Simulation summary

CSi₃Sn₂ (Imm2) ((100) in-plane biaxial strain of -1.5%) was studied in HSE03, where its volume equals 20.1 Å³/atom.
Within AM05, MoNbW₄ (C2/m) is found to have a calculated band gap of 0.00 eV.
Cu₂GeHgSSeTe₂ (Cm) was studied in LDA, where its density of states within about 0.2 eV of the Fermi level equals 0.086 states/eV per atom.
As₄GeMg₂Si (I4̄) was studied in PBEsol, where its elastic constant C13 equals 49.94 GPa, its elastic constant C33 equals 66.86 GPa, its elastic constant C44 equals 38.46 GPa, its Poisson's ratio (Hill average) equals 0.310, its longitudinal speed of sound in a polycrystal equals 4.909 km/s and its transverse speed of sound in a polycrystal equals 2.577 km/s.
BMgN₂Na (I4̄m2) (uniaxial strain ε = -0.75% along [001]) was studied in HSE06, where its calculated band gap equals 3.02 eV.
Within PBEsol, ZrTiIr (Imma) is found to have a density of states within about 0.2 eV of the Fermi level of 0.801 states/eV per atom, a shear modulus (Hill average) of 79.91 GPa, a Young's modulus (Hill average) of 210.2 GPa, a Drude plasma energy (mean over directions) of 3.602 eV, a resistivity times mean free path, ρλ (mean over directions) of 12.94 10⁻¹⁶ Ω m² and a Poisson's ratio (Hill average) of 0.315.
B1 calcium monotelluride (ε_biax = -3.6% in the (001) plane, all other strains zero) was studied in PET-OMat-S (machine-learned potential), where its energy relative to the unstrained cell equals 29.30 meV/atom and its mean in-plane stress, positive in tension equals -4.361 GPa.
CGe₃ (C2/m) was studied in LDA, where its volume equals 16.1 Å³/atom.